* B4 Ba1 Pt4 in #87: PET-OMat-S (machine-learned potential) G_VRH 27.37 GPa, VRH Young's modulus 77.77 GPa, elastic modulus C11 235.0 GPa, elastic modulus C12 129.5 GPa, elastic modulus C13 138.3 GPa, elastic modulus C33 195.7 GPa
* Te4 Ti1 Zr1 in #10, In_Zr, 1/4 substitution: LDA density of electronic states g(E) within roughly 0.4 eV on either side of the Fermi level 0.479 states/eV per atom
* Sb1 Si1 V1 in #129, (100) slab, 5.3 Å thick: LDA spin polarization near EF -5.79 %, largest single-site spin moment (m_max) 1.769 μB
* Mg3 Rh2 Sc3 in #189, neutral Vac_Mg, 24-atom host supercell, chemical potentials taken from the elemental phases: r2SCAN formation enthalpy 1.0 eV
* Lu1 O6 Sc1 Y2 in #187, neutral Vac_O (next to 3 Sc), 30-atom host supercell, chemical potentials taken from the elemental phases: r2SCAN formation enthalpy 6.6 eV
* Cu2 La1 O4 in #88: PBEsol density of electronic states g(E) within roughly 0.4 eV on either side of the Fermi level 0.401 states/eV per atom, spin polarization near EF 9.75 %, largest single-site spin moment (m_max) 0.224 μB
* Fe1 Ge1 Ta1 in #186, (112̄0) slab, 4.1 Å thick: r2SCAN density of electronic states g(E) within roughly 0.2 eV on either side of the Fermi level 0.680 states/eV per atom, spin polarization near EF -8.31 %, largest single-site spin moment (m_max) 2.930 μB
* Si1 Zn1 Zr2 in #5, Mo_Zr (next to 3 Si and 4 Zn), 1/14 substitution: PBEsol substitution energy E_sub 1.3 eV
* In1 N1 Ti2 in #160, (112̄0) slab, 7.6 Å thick: LDA (remark: doubtful: it includes the strain energy of another functional's geometry) surface formation energy 2.2 J/m2
* Nb1 Sc2 Zn1 in #123, (110) slab, 8.7 Å thick: N12 surface formation energy 1.3 J/m2
* MgCd4O5 in I-4, (100) surface, 15.7 Å film: mTASK conduction band minimum below the vacuum level 4.5 eV
* Co1 Cr1 P1 in #62, (010) slab, 3.5 Å thick: PBEsol average distance from each atom to its closest neighbor 2.265 Å, separation of the film's two opposite outermost atomic planes 2.110 Å, smallest interatomic separation 2.209 Å
* chalcopyrite CuAlSe2 in I-42d: r²SCAN50 calculated largest gap near EF 5.211 eV, calculated energy of the lowest unoccupied state relative to the highest occupied state 5.211 eV; vs experiment: band gap 2.7 eV (chalcopyrite, 298 K)
* Cu2 Ga2 Sc1 Y1 in #164, (112̄0) slab, 6.4 Å thick: r2SCAN average distance from each atom to its closest neighbor 2.588 Å, separation of the film's two opposite outermost atomic planes 4.461 Å, smallest interatomic separation 2.425 Å
* Ni4 O8 Sr1 in #166, F_O (site 2 of 2), 1/16 substitution: HSE12s total magnetization of the cell 5 μB, largest single-site spin moment (m_max) 1.803 μB
* Pd1 Zn5 in #189: HSE06 (remark: doubtful: it includes the strain energy of another functional's geometry) formation energy from the elements -0.3 eV per atom
* C1 N1 Nb1 Ti1 in #109, (110) slab, 7.7 Å thick: r²SCAN+SOC work function 3.4 eV
* Al6 As1 P2 Sb3 in #156, Se_Sb (site 1 of 3), 1/12 substitution: HSE06 (remark: doubtful: it includes the strain energy of another functional's geometry) substitution energy E_sub -0.3 eV
* BaMgZn2Al2 in P-3m1: PBEsol density of electronic states g(E) within roughly 0.4 eV on either side of the Fermi level 0.465 states/eV per atom
* BaRh4Sn6 in I-42m, (001) surface, 4.8 Å film: HSE06 density of electronic states g(E) within roughly 0.2 eV on either side of the Fermi level 0.447 states/eV per atom
* Al3 Hf3 Pd2 in #189: r²SCAN+SOC density of electronic states g(E) within roughly 0.4 eV on either side of the Fermi level 0.516 states/eV per atom
* ZrCuSn in P-6m2: PET-MAD-S 1.6 (machine-learned potential) elastic modulus C44 69.17 GPa, ν (Hill average) 0.282, polycrystalline P-wave velocity 4.745 km/s, isotropic aggregate VS 2.615 km/s, Debye temperature ΘD from the average sound velocity 326.0 K
* LaCu2Ga3 in P6/mmm, Pb substituting for Ga, 1 in 18: PET-MAD-S 1.6 (machine-learned potential) substitution energy E_sub 1.1 eV
* JBW-type SiO₂, neutral Vac_O (site 1 of 4), 36-atom host supercell, Si-rich regime: AM05 (remark: doubtful: it includes the strain energy of another functional's geometry) formation enthalpy 1.3 eV